Within PBEsol, MgHfPt4Zn2 (No. 123) is found to have a theoretical energy gap of 0.00 eV.

Within PBEsol, Cu7Co (Fm-3m) (remark: not the ground state) is found to have a bulk modulus K of 172 GPa.